First-principles data

compound	symmetry	system	method	result
trigonal Mo2TiSe6	P-3m1, #164	in the Hf2TiSe6 lattice	rev-vdW-DF2	average distance from each atom to its closest neighbor 2.608 Å; average Mo-site bond length (6 nearest neighbors) 2.614 Å
Hg3In2S6	P3m1	+3% uniaxial strain along [11-20], other dimensions held	rev-vdW-DF2	average distance from each atom to its closest neighbor 2.562 Å; shortest S–X distance (X in the first shell) 2.504 Å; distance from sulfur to the furthest atom in its first coordination sphere 2.787 Å